DFT results

| compound | space group | case | method | remark | result |
|---|---|---|---|---|---|
| layered perovskite KLaTiO4 | - | +0.8% biaxial strain in the (001) plane | PBEsol | - | strain energy per atom 0.841 meV per atom; average in-plane stress (tensile positive) 1.338 GPa |
| ordered MoS1.5Se0.5 | R3m, rhombohedral | -1% biaxial strain in the (0001) plane | GFN1-xTB (tight binding) | doubtful: it relaxed to a cell whose proportions differ from the given one's by over 8% | strain energy per atom 2.061 meV per atom; average in-plane stress (tensile positive) -1.846 GPa |
| HgZn5S4Se2 | Cm, monoclinic | +1.5% biaxial strain in the (001) plane, other dimensions held | SevenNet-0+D3(BJ) (machine-learned potential) | - | strain energy per atom 4.500 meV per atom; average in-plane stress (tensile positive) 2.159 GPa |
| LuGaPAs | Pmm2 | +1.6% biaxial strain in the (010) plane | PBEsol | - | strain energy per atom 4.556 meV per atom; average in-plane stress (tensile positive) 1.845 GPa |
| ZrNbN2 | I4_1/amd, tetragonal | +3% biaxial strain in the (001) plane, other dimensions held | PET-OMAD-S (machine-learned potential) | - | strain energy per atom 37.89 meV per atom; average in-plane stress (tensile positive) 16.77 GPa |
| NaBiO2 | C2/c, monoclinic | -0.75% uniaxial strain along [001] | MACE-MPA-0 (machine-learned potential) | - | strain energy per atom 0.305 meV per atom; uniaxial stress (+ tensile, − compressive) -0.825 GPa |
| CdHg2Te3 | C2, monoclinic | +3% uniaxial strain along [100] | LDA | - | strain energy per atom 3.417 meV per atom; uniaxial stress (+ tensile, − compressive) 1.258 GPa |
| HgZnS2 | P3m1 | -3% biaxial strain in the (0001) plane, other dimensions held | LDA | - | strain energy per atom 20.39 meV per atom; average in-plane stress (tensile positive) -5.198 GPa |
| Al2CS | P3m1, trigonal | -2.4% biaxial strain in the (11-20) plane, other dimensions held | PBEsol+D3 | - | strain energy per atom 14.44 meV per atom; average in-plane stress (tensile positive) -6.681 GPa |